First-principles data

crystal & symmetry & system & functional & remark & result \\
\hline
tetragonal pentatungsten trisilicide & - & J ∥ [001] on (100), single crystal, Fuchs-Sondheimer-type diffuse surfaces with p = 0 & r2SCAN + a Boltzmann size-effect model & not checked against measurements; its bulk resistivity comes from a calculation that missed its lab check & thin-film resistivity at 295 K (5 nm thick) 69.8 μΩ cm; thin-film resistivity at 295 K (10 nm thick) 61.6 μΩ cm; thin-film resistivity at 295 K (20 nm thick) 57.6 μΩ cm \\
clean TiN(100) surface & - & surface N atom (bonded to 5 Ti, and to Hf of the adsorbate; 0.2 Å above the adsorbate-free surface's top heavy atom) beside the adsorbed product of the step Hf(NEtMe)4 → Hf(NEtMe)3* + NEtMe*, surface concentration Γ = 0.86 nm⁻² & r2SCAN on r2SCAN+rVV10 geometries & the product may have lower forms & Bader charge of N (ground state) -1.88 e \\
tungsten (W) & Im-3m & vacancy-trapped iodine & r2SCAN+rVV10 on rescaled r2SCAN geometries & not checked against measurements; the small cell strains the interstitial, raising its energy & log10 of the vacancies per host atom needed to trap half of the I (100 °C) -180.2; log10 of the vacancies per host atom needed to trap half of the I (400 °C) -99.7; log10 of the vacancies per host atom needed to trap half of the I (800 °C) -62.4 \\
removal of one fluorine atom from an isolated POF$_3$ molecule to leave POF$_2$ & - & - & PBE0-D3(BJ)//ωB97X-D3(BJ) & not checked against measurements & bond dissociation energy at 0 K 5.84 eV \\
amorphous-phase InGaZnO$_4$ & - & O atom (bonded to 1 Ga and 3 Zn; to 1 Ga and 2 Zn without the defect; 3.44 Å from the defect) at interstitial H (charge -1; as a hydroxyl; nearest metals Zn at 2.4 Å, Zn at 2.5 Å, Zn at 2.6 Å, In at 2.6 Å and Ga at 2.8 Å) & LAK on r2SCAN geometries & such values missed their lab check; a learned potential made the glass; it may ionize in a larger cell; metals trap two of the electrons, and in HSE06 such forms are almost never as stable as charge +1 & quadrupole coupling C_Q of ¹⁷O -3.58 MHz \\
Al-site W at the [001] symmetric tilt Σ5 (210) boundary in the L1₂ intermetallic Al$_3$Sc & - & area per solute atom of 1.12 nm² & r²SCAN & not checked against measurements & segregation energy from a substitutional site in bulk Al3Sc (negative if bound) (most stable site) -0.85 eV \\
F on O's site in amorphous Ga-Zn oxide (Ga:Zn = 2:1) & - & at an O site originally bonded to Ga at 1.84 Å, Ga at 1.86 Å, Ga at 1.89 Å, Fermi level at the conduction band minimum, against ½F2 and ½O2 & HISS & a learned potential made the glass; not checked against measurements; one site in one model; includes a lasting rearrangement of the glass & formation energy (charge -1) 1.59 eV \\
OH-terminated amorphous SiO$_2$ (4.1 OH nm⁻²) & - & trichloro(cyclopentadienyl)hafnium adsorbed, 1.45 nm² periodic slab, gas held at 10 Pa & transition-state theory on rev-vdW-DF2//r2SCAN+rVV10 & not checked against measurements; one patch of a glass that a learned potential made; the slab has a lower form & log10 of the equilibrium fractional coverage by the intact molecule, ignoring reactions (250 °C) -7.9 \\
bare Ru(0001) & - & tetrakis(dimethylamido)titanium adsorbed on a full inhibitor layer of acetic acid (bound by AcOH → C2H3O2* + ½ H2; 7.6 per nm²), less one molecule per cell,, 1.57 nm² cell & r2SCAN+rVV10 & not checked against measurements & molecular adsorption energy (negative if bound) -0.58 eV \\
added Cu atom in a-MgSiO$_3$ & - & total charge +1, sample mean over the set of cells & r2SCAN+rVV10 on r2SCAN geometries & not checked against measurements; a learned potential made the glass & barrier to migrate 10 Å from its lowest site 1.88 eV \\
cubic BAs & F-43m & H on As's site, in the growth that favours it most, with chemical potentials relative to the elements of -0.71 eV for H and 0 eV for As & r2SCAN with HSE06 band edges & a lower state may be missing; not checked against measurements & formation energy with Fermi level at valence band top (charge 0) 5.16 eV; formation energy with Fermi level in mid gap 5.16 eV \\
zinc-blende Ge$_{0.5}$Si$_{0.5}$ & - & iodine atom occupying a germanium lattice site & r²SCAN & - & distance from the I atom to its nearest neighbour, Si (charge 0) 2.69 Å; displacement of the I atom from the lattice site (charge 0) 0.14 Å \\
a-InGaZnO (In:Ga:Zn = 4:2:3) & - & O atom (bonded to 2 In and 2 Zn at 1.98 to 2.23 Å), sample 2, generated by quenching, no defect introduced & HSE06 on r2SCAN geometries & such values missed their lab check; a learned potential made the glass & quadrupole coupling C_Q of ¹⁷O 3.69 MHz \\
polar orthorhombic (Pca21) Hf0.5Zr0.5O2 with La on 6.25% of the cation sites and compensating vacancies on 1.56% of the O sites & - & (001) film at +2% biaxial strain, one quasi-random Hf15Zr15La2O63 cell, single domain, axis 1 the long one and 3 along the polarization as counted from fluorite & LDA & not checked against measurements & elastic constant C44 82 GPa; elastic constant C55 71 GPa; elastic constant C66 99 GPa \\
antipolar orthorhombic Pbca Hf$_{0.5}$Zr$_{0.5}$O$_2$ with a magnesium cation fraction of 3.12% and a compensating oxygen-vacancy concentration of 1.56% of O sites & - & -2% biaxial strain relative to the polar phase's (001) plane, lowest-energy orientation for this phase, one Zr$_{16}$Hf$_{15}$MgO$_{63}$ SQS cell & r2SCAN+rVV10 & - & mean Bader charge of Mg 1.77 e; mean Bader charge of Hf 2.72 e; mean Bader charge of Zr 2.69 e; mean Bader charge of O -1.36 e \\
adsorbate-free Cu(111) against model SiOCH (methylated a-SiO$_2$, 2.8 Si-bound CH$_3$ and 1.4 OH per square nanometre) & - & initial uptake of bis(ethylcyclopentadienyl)ruthenium after the inhibitor pyrrole (100 Pa; a full layer wherever it stays), at 10 Pa precursor & transition-state theory on r2SCAN+rVV10 (no better than guessing on published processes) & this method missed its lab check on sticking probabilities; first steps on ideal surfaces, not a film's selectivity; one patch of a glass that a learned potential made; the slab may have a lower form; this approach missed its lab check on selectivity; uptake on Cu(111) is rough; uptake on SiOCH may be too high & log10 of the uptake rate on Cu(111) over that on SiOCH (250 °C) 5.4; log10 of the uptake rate on Cu(111) over that on SiOCH (350 °C) 3.8 \\
C at the Σ5 (210)/[001] symmetric tilt GB in body-centred cubic Nb & - & area per solute atom of 0.98 nm² & RPBE & only its sign in r2SCAN was checked against measurements & Rice-Wang change in the work of separation per solute atom (negative if embrittling) (solute at its most stable site on either fracture surface) 0.45 eV \\
a-InGaZnO (In:Ga:Zn = 2:1:1) & - & Ga atom (neighbours O at 1.80, 1.83, 1.86 and 1.89 Å; nearest metal Ga at 3.13 Å; 2.51 Å from the defect) at interstitial H (charge +1; as a hydroxyl; nearest metals Ga at 2.5 Å, In at 2.7 Å, In at 3.0 Å, In at 3.3 Å and Zn at 3.5 Å) & r²SCAN & such values missed their lab check; a learned potential made the glass & quadrupole coupling C_Q of ⁷¹Ga 20.8 MHz; field-gradient asymmetry η 0.42 \\
the gas-phase dissociative ionization e⁻ + AlH(PH3) → Al(PH3) + H⁺ + 2 e⁻ & - & - & PBE0-D3(BJ)//ωB97X-D3(BJ) & not checked against measurements & thermochemical threshold energy at 0 K 16.43 eV \\
amorphous In-Ga mixed oxide with a molar In-to-Ga ratio of 2:1 & - & O atom (bonded to 2 In and 1 Ga; 2.77 Å from the defect) at interstitial H (charge -1; as H on metal; nearest metals In at 1.8 Å, In at 2.2 Å, Ga at 2.3 Å, In at 2.6 Å and Ga at 3.5 Å) & r²SCAN & not checked against measurements; a learned potential made the glass; usually not the lowest form at this charge; without the cell's charged background, about 0.2 eV higher per unit of positive charge; with the core hole its sign may differ & initial-state O 1s binding-energy shift (relative to its element's mean in the defect-free film) -0.28 eV; initial-state O 1s binding-energy shift (relative to the same atom without the defect) 0.15 eV \\
OH-terminated amorphous HfO$_2$ (6.7 OH nm⁻²) & - & reaction O-H* + Hf(NMe2)4 → O-Hf(NMe2)3* + HNMe2 (Hf(NMe2)4 = tetrakis(dimethylamido)hafnium) at a full inhibitor layer of trimethoxy(phenyl)silane (bound by SiPh(OMe)3 + H* → SiC8H11O2* + CH4O; 2.5 per nm²), 1.19 nm² periodic slab model & ωB97M-V//r2SCAN+rVV10 & not checked against measurements; from a constrained structure, not a true saddle; one patch of a glass that a learned potential made & transition-state energy (relative to the separated reactants) 3.35 eV; activation barrier (from the adsorbed state) 4.34 eV; shift of the transition-state energy by the inhibitor (inhibited less uninhibited surface, each at its best site) 5.48 eV \\
Co(CO)$_3$(NO) on clean CoSi$_2$(111) with a Si-Co-Si trilayer termination & - & molecularly adsorbed at 0.91 per nm² & rev-vdW-DF2 & not checked against measurements; at best metastable, as a reacted form is lower in r2SCAN+rVV10 & adsorption energy (negative if bound) -1.43 eV \\
the reaction SiH2F2* → SiH2F* + F* on Si-terminated C54-TiSi2(111) & - & - & rev-vdW-DF2 & not checked against measurements & reaction energy (each species adsorbed separately) 0.20 eV \\
acid-hydrolytic rupture of the Si–N linkage of Si(NHSiH$_3$)F$_2$-NHSiH$_3$ (a molecular model of silicon nitride) by H$_3$O⁺ in aqueous media & - & 3 additional explicit waters, etchant concentration 1 mol/L, associative mechanism, alternative to the lowest-energy path located & r2SCAN-D4/SMD//B3LYP-D4 & this method missed its lab check; ωB97M-V's Si-N barriers are far below those from measured etch rates & Gibbs energy barrier at 25 °C (largest rise from the reactants or any minimum reached first) 58.1 kJ/mol \\